Computed values

| Crystal | Space group | Functional | Remark | Energy of dissociatively adsorbed H2O with adjacent fragments, using the r²SCAN functional [eV] |
|---|---|---|---|---|
| BTaW(111) | Cmcm | r2SCAN | on (111), O next to Ta, H to Ta and W | -2.13 |